Simulation summary

Calculations on the reaction cyclo[CH2CHCHCH2CHCHCHCH]* + O* → cyclo[CH2CHCHCHCHCHCHCH]* + OH* on Cu(111) with rev-vdW-DF2 yield a C-H separation at the saddle point for the dissociating bond of 1.29 Å, a length of the forming H-O bond in the transition state of 1.35 Å, an imaginary frequency of the transition state (magnitude, rigid slab) of 1034 cm⁻¹, a net Bader charge of the adsorbate at the transition state of -0.96 e and a ΔE_ZPE‡ for the forward reaction of -0.14 eV.
With rev-vdW-DF2, we obtain for the reaction CHC(O)CHCC(C)CC* → CCC(C)CCHC(C)O* + H* on Ru(10-11) a C-H separation at the saddle point for the dissociating bond of 1.39 Å, an imaginary frequency of the transition state (magnitude, rigid slab) of 381 cm⁻¹, a net Bader charge of the adsorbate at the transition state of -2.04 e and a ΔE_ZPE‡ for the forward reaction of -0.17 eV.
With rev-vdW-DF2, we obtain for the reaction Mo(PhEt)2* → Mo(cyclo[C(CHCH3)CHCHCHCHCH])(PhEt)* + H* on Mo(110) precovered with 4.6 H per nm² (1.75 nm² cell, PhEt: ethylbenzene) a C-H separation at the saddle point for the dissociating bond of 1.47 Å, an imaginary frequency of the transition state (magnitude, rigid slab) of 889 cm⁻¹, a net Bader charge of the adsorbate at the transition state of -0.79 e and a ΔE_ZPE‡ for the forward reaction of -0.15 eV.
Calculations on the CCHCH2CCCH2CH2CO + O → CCHCHCCCH2CH2CO + OH reaction with all species adsorbed on Ir(211) with rev-vdW-DF2 yield a C-H separation at the saddle point for the dissociating bond of 1.41 Å, a length of the forming H-O bond in the transition state of 1.26 Å, an imaginary frequency of the transition state (magnitude, rigid slab) of 1549 cm⁻¹, a net Bader charge of the adsorbate at the transition state of -1.40 e and a ΔE_ZPE‡ for the forward reaction of -0.14 eV.
Calculations on dissociation of adsorbed HCN into CN* and H* on Si-terminated Mo5Si3(110) with rev-vdW-DF2 (remark: a much lower path may exist) yield a C-H separation at the saddle point for the dissociating bond of 1.39 Å, an imaginary frequency of the transition state (magnitude, rigid slab) of 512 cm⁻¹, a net Bader charge of the adsorbate at the transition state of -0.78 e and a ΔE_ZPE‡ for the forward reaction of -0.13 eV.
Calculations on the reaction N(CH3)3* → CH3N(CH2)CH3* + H* on Ni-terminated δ-Ni2Si(100) (axes b < a < c) with rev-vdW-DF2 yield a C-H separation at the saddle point for the dissociating bond of 1.66 Å, an imaginary frequency of the transition state (magnitude, rigid slab) of 932 cm⁻¹, a net Bader charge of the adsorbate at the transition state of -0.09 e and a ΔE_ZPE‡ for the forward reaction of -0.16 eV.
Calculations on the reaction CHCHCHC(CH)CHC* + O* → CCHCHC(CH)CHC* + OH* on Rh(111) with rev-vdW-DF2 yield a C-H separation at the saddle point for the dissociating bond of 1.44 Å, a length of the forming H-O bond in the transition state of 1.28 Å, an imaginary frequency of the transition state (magnitude, rigid slab) of 1721 cm⁻¹, a net Bader charge of the adsorbate at the transition state of -1.39 e and a ΔE_ZPE‡ for the forward reaction of -0.16 eV.
With rev-vdW-DF2, we obtain for the breakup of surface-bound CH2C(O)CHCCH into an adsorbed CH2C(O)CHCC fragment and one hydrogen adatom on the scandium/silicon-terminated (010) face of ScSi (c the shortest axis, b the longest) a C-H separation at the saddle point for the dissociating bond of 1.78 Å, an imaginary frequency of the transition state (magnitude, rigid slab) of 686 cm⁻¹, a net Bader charge of the adsorbate at the transition state of -3.01 e and a ΔE_ZPE‡ for the forward reaction of -0.18 eV.
With rev-vdW-DF2, we obtain for the CH2CH + O → C2H2 + OH reaction with all species adsorbed on W(110) (remark: a lower path, on which other bonds change too, may exist) a C-H separation at the saddle point for the dissociating bond of 1.49 Å, a length of the forming H-O bond in the transition state of 1.23 Å, an imaginary frequency of the transition state (magnitude, rigid slab) of 1431 cm⁻¹, a net Bader charge of the adsorbate at the transition state of -1.95 e and a ΔE_ZPE‡ for the forward reaction of -0.10 eV.
With rev-vdW-DF2, we obtain for CH3NHCH* → CH3NHC* + H* on Al/Co-terminated CoAl(110) (remark: the saddle is mainly another motion than the bond's breaking) a C-H separation at the saddle point for the dissociating bond of 1.12 Å, an imaginary frequency of the transition state (magnitude, rigid slab) of 53 cm⁻¹, a net Bader charge of the adsorbate at the transition state of -0.13 e and a ΔE_ZPE‡ for the forward reaction of -0.02 eV.
With rev-vdW-DF2, we obtain for HCO* → CO* + H* on Ni/Si-terminated NiSi(111) (remark: a much lower path may exist) a C-H separation at the saddle point for the dissociating bond of 1.49 Å, an imaginary frequency of the transition state (magnitude, rigid slab) of 716 cm⁻¹, a net Bader charge of the adsorbate at the transition state of -0.91 e and a ΔE_ZPE‡ for the forward reaction of -0.18 eV.
Calculations on the reaction cyclo[CCHCHCHCH]* → cyclo[CCCHCHCH]* + H* on Si-terminated Mo3Si(110) with rev-vdW-DF2 yield a C-H separation at the saddle point for the dissociating bond of 1.60 Å, an imaginary frequency of the transition state (magnitude, rigid slab) of 891 cm⁻¹, a net Bader charge of the adsorbate at the transition state of -1.50 e and a ΔE_ZPE‡ for the forward reaction of -0.15 eV.
Calculations on the CH3C(O)CHC(CH2)O + O → CH2C(O)CHC(CH2)O + OH reaction with all species adsorbed on Ni(111) with rev-vdW-DF2 (remark: the barrier may be too low, as DFT didn't follow the whole path) yield a C-H separation at the saddle point for the dissociating bond of 1.57 Å, a length of the forming H-O bond in the transition state of 1.11 Å, an imaginary frequency of the transition state (magnitude, rigid slab) of 451 cm⁻¹, a net Bader charge of the adsorbate at the transition state of -1.61 e and a ΔE_ZPE‡ for the forward reaction of -0.12 eV.
Calculations on CH2C(O)CHCO* → CHC(O)CHCO* + H* on Co(0001) with rev-vdW-DF2 yield a C-H separation at the saddle point for the dissociating bond of 1.77 Å, an imaginary frequency of the transition state (magnitude, rigid slab) of 784 cm⁻¹, a net Bader charge of the adsorbate at the transition state of -1.54 e and a ΔE_ZPE‡ for the forward reaction of -0.18 eV.
Calculations on the reaction CH3CHCH2* → CH3CHCH* + H* on Si-terminated PtSi(011) (axes b < a < c) with rev-vdW-DF2 yield a C-H separation at the saddle point for the dissociating bond of 1.82 Å, an imaginary frequency of the transition state (magnitude, rigid slab) of 622 cm⁻¹, a net Bader charge of the adsorbate at the transition state of -1.14 e and a ΔE_ZPE‡ for the forward reaction of -0.15 eV.